First-principles data

θ-Al₂O₃, temperature: 300, grain: 1 / HSE06 / κL,c (300 K, BTE, HSE06) 33.91 W/m·K [expt.: Al2O3 (sapphire, R-3c): thermal conductivity = 35.1 W/(m K) (single crystal, along c, 300 K)]
Zn₂SiS₂ (space group Imm2), temperature: 300 / HSE06 / κL,c (300 K, BTE, HSE06) 12.01 W/m·K
CdAu₂SnS₄ (space group P2/c), temperature: 300 / HSE06 / κL,c (300 K, BTE, HSE06) 2.87 W/m·K
chalcopyrite ZnGeN₂, temperature: 300, grain: 20 / HSE06 / κL,c (300 K, BTE, HSE06) 70.49 W/m·K
Mg₂Nb₂O₇ (space group C2/c), temperature: 300 / HSE06 / κL,c (300 K, BTE, HSE06) 6.08 W/m·K
columbite-type MgV₂O₆ (space group Pbcn), temperature: 300 / HSE06 / κL,c (300 K, BTE, HSE06) 5.26 W/m·K
2H-SiC, temperature: 300 / HSE06 / κL,c (300 K, BTE, HSE06) 481.47 W/m·K [expt.: SiC (6H, P63mc): thermal conductivity = 273 W/(m K) (single crystal, along c, 300 K, semi-insulating)]
La₅NdAl₆O₁₈ (space group P321), temperature: 300, grain: 20 / HSE06 / κL,c (300 K, BTE, HSE06) 8.96 W/m·K
gamma′-V₂O₅, temperature: 300 / HSE06 / κL,c (300 K, BTE, HSE06) 1.12 W/m·K [expt.: V2O5 (Pmmn): thermal conductivity = 4.4 W/(m K) (298 K)]
KYF4 (space group P4/mmm), temperature: 300 / HSE06 / κL,c (300 K, BTE, HSE06) 2.53 W/m·K
CoRh₃O₆ (space group R3), temperature: 300 / HSE06 / κL,c (300 K, BTE, HSE06) 67.62 W/m·K
delafossite CuInO₂ (space group R3̄m), temperature: 300 / HSE06 / κL,c (300 K, BTE, HSE06) 41.92 W/m·K